Computed values

RPBE on r²SCAN geometries gives interstitial nickel in NTa (space group P6̄m2, hexagonal) (remark: not checked against measurements) a solution energy (against bulk Ni) of 6.33 eV.